formula & method & remark & VBO (film relative to the substrate) [eV] & CBO (film relative to the substrate) [eV] \\
\hline
C2/m As2Te3(100) on R-3m NaTmS2(0001) & r2SCAN+rVV10 with HSE06 band edges & 4f levels left out & -0.05 & -2.55 \\
BaSiN₂(010) covered by rhombohedral MoS₂(0001) & r2SCAN+rVV10 with HSE06 band edges & - & -0.56 & -3.29 \\
I-42d CuAlTe2(001) on Fd-3m ZnGa2O4(100) & r2SCAN+rVV10 with HSE06 band edges & - & 4.25 & 1.95 \\
SiGe(110) covered by InN(112̄0) & r2SCAN+rVV10 with HSE06 band edges & - & -1.58 & -1.90 \\